Within HSE06 (relaxed in HSE06), amorphous indium gallium zinc oxide (In:Ga:Zn = 2:1:1 in atomic ratio) with interstitial oxygen (at a site where it rests at charge 0 as a peroxide ion, with O bonded to Zn at 2.06 Å, In at 2.18 Å, In at 2.40 Å, and O bonded to In at 2.16 Å, In at 2.19 Å, Zn at 2.28 Å) (remark: a learned potential made the glass; not checked against measurements, and a related check on crystals missed; one site in one model) is found to have an effective electron–electron correlation energy U of -0.61 eV.
Within HISS, O_i near the amorphous SiO2/amorphous InGaZnO4 interface, model 2 (in amorphous InGaZnO4, 1.1 Å from interface 2, coordinated by 2 In and 1 Zn in charge state +2 and by 2 In and 1 Zn in charge state -2) (remark: one site in one model; the defect moves or rebonds away from this site; the same calculation in HSE06 missed its lab check) is found to have a Hubbard U of the defect level, U_eff, with q = +1 as the middle charge state of 0.76 eV.
Within HSE06 (relaxed in HSE06), an interstitial O2 molecule in amorphous Ga-Zn oxide (Ga:Zn = 1:2) (at a site beside a void where it rests at charge 0 as a triplet O2 molecule, with O bonded to no metal, and O bonded to no metal) (remark: a learned potential made the glass; not checked against measurements, and a related check on crystals missed; one site in one model; includes a lasting rearrangement of the glass) is found to have an effective electron–electron correlation energy U of -0.12 eV.
amorphous indium zinc oxide (1:2 In:Zn) with one O replaced by N (at an O site with original Zn–O bonds of 2.02 and 2.04 Å and In–O bonds of 2.09 and 2.16 Å) was studied in r²SCAN (remark: a learned potential made the glass; not checked against measurements, and a related check on crystals missed; a single hole may be bound too weakly; one site in one model; in a larger cell the conduction band may take its electrons), where its effective electron–electron correlation energy U equals 0.06 eV.
Within r²SCAN, oxygen interstitial near the heterointerface of an amorphous Al2O3 film on amorphous InGaZnO4 (z = 0.5 Å into a-InGaZnO4 (z = 0 at interface 1), nearest bonded atoms 1 O at q = +2, 2 Ga and 1 Zn at q = -2) (remark: one site in one model; includes a wider rearrangement of the stack; the defect moves or rebonds away from this site; the same calculation in HSE06 missed its lab check) is found to have a Hubbard U of the defect level, U_eff, with q = 0 as the middle charge state of 0.16 eV.
Within r²SCAN, interstitial O in amorphous In-Ga oxide (In:Ga = 1:1) (at a site where it rests at charge 0 as a peroxide ion, with O bonded to In at 2.19 Å, In at 2.24 Å, Ga at 2.33 Å, and O bonded to Ga at 1.87 Å, In at 2.36 Å) (remark: a learned potential made the glass; not checked against measurements, and a related check on crystals missed; a single hole may be bound too weakly; one site in one model) is found to have an effective electron–electron correlation energy U of 0.04 eV.
N occupying the oxygen site in amorphous 1:2:1 In-Ga-Zn oxide (former O site (originally 2 × Ga at 1.84/1.93 Å, 1 × In at 2.10 Å, 1 × Zn at 2.30 Å)) was studied in DD-PBE0 (remark: a learned potential made the glass; not checked against measurements, and a related check on crystals missed; a single hole may be bound too weakly; one site in one model), where its effective electron–electron correlation energy U equals -1.18 eV.
A Si dangling bond (backed by three Si, a centre of the Pb family) near the interface of SiO2 on Si(111), model 2 (located in Si, interface 2 at a distance of 1.1 Å) was studied in HSE06 (remark: one site in one model; this method failed its lab check), where its Hubbard U of the defect level, U_eff, with q = 0 as the middle charge state equals 0.86 eV.
Within HSE06 (relaxed in HSE06), interstitial O in amorphous InGaZnO4 (cooled at 270 K/ps) (at a site where it rests at charge 0 as a peroxide ion, with O bonded to Ga at 1.90 Å, Ga at 2.04 Å, and O bonded to In at 2.31 Å, Zn at 2.31 Å, In at 2.63 Å) (remark: a learned potential made the glass; not checked against measurements, and a related check on crystals missed; one site in one model) is found to have an effective electron–electron correlation energy U of -0.86 eV.
Within DD-PBE0, amorphous indium zinc oxide (1:5 In:Zn) with one O replaced by N (O site, original bond lengths 1.94 Å (Zn), 2.09 Å (In), 2.25 Å (In)) (remark: a learned potential made the glass; not checked against measurements, and a related check on crystals missed; a single hole may be bound too weakly; one site in one model; may include the glass's own relaxation) is found to have an effective electron–electron correlation energy U of -0.86 eV.
an O vacancy near the interface of monoclinic HfO2(001) on amorphous SiO2 (2.6 Å into the monoclinic HfO2 from interface 2, at a site bonded to 4 Hf) was studied in HISS (remark: one site in one model; the same calculation in HSE06 missed its lab check), where its Hubbard U of the defect level, U_eff, with q = +1 as the middle charge state equals 0.23 eV.
amorphous indium gallium zinc oxide (In:Ga:Zn = 1:1:2 in atomic ratio) with interstitial oxygen (at a site where it rests at charge 0 as a peroxide ion, with O bonded to Zn at 1.98 Å, In at 2.30 Å, In at 2.33 Å, and O bonded to Zn at 2.05 Å, Zn at 2.30 Å) was studied in HSE06 (relaxed in HSE06) (remark: a learned potential made the glass; not checked against measurements, and a related check on crystals missed; one site in one model), where its effective electron–electron correlation energy U equals -0.47 eV.